{"compound": "GaAl5NAs5", "space_group": "P3m1, No. 156", "method": "DFT (PBEsol)", "remark": "without LO-TO splitting", "top zone-centre optical mode [cm^-1]": 700}